Simulation summary

At the DD-r2SCAN level, Li replacing Hf (Li_Hf) in monoclinic hafnium(IV) oxide in P21/c, no. 14 (total magnetic moment 1 μB for q = -2 and 0 μB for q = -3) (remark: one charge is never the lowest (negative U); the host also self-traps holes; from an extrapolated curve; such barriers missed their lab check, and real ones can be far lower) shows a classical capture barrier from the configuration-coordinate curves (hole capture at charge -3) of 0.05 eV and a Marcus capture barrier (hole capture at charge -3) of 0.03 eV.